We ran transition-state theory on r²SCAN+rVV10 (no better than guessing on published processes) on the initial uptake of bis(ethylcyclopentadienyl)ruthenium after the inhibitor acetylacetone (enol) (100 Pa; a full layer wherever it stays) on bare Mo(110) surface versus a methylated amorphous SiO2 surface used to model SiOCH, with 2.8 Si-CH3 and 1.4 OH per nm² (10 Pa precursor partial pressure) (remark: this method missed its lab check on sticking probabilities; first steps on ideal surfaces, not a film's selectivity; one patch of a glass that a learned potential made; the slab may have a lower form; this approach missed its lab check on selectivity; uptake on Mo(110) may be too high; uptake on SiOCH may be too high) and found that its decadic logarithm of the uptake rate ratio r(Mo(110))/r(SiOCH) at 250 °C is -3.7 and its decadic logarithm of the uptake rate ratio r(Mo(110))/r(SiOCH) at 350 °C is -4.0.